Calculations on V3O4F2 (Pc) with r2SCAN+U yield an average volume per atom of 11 Å^3/atom.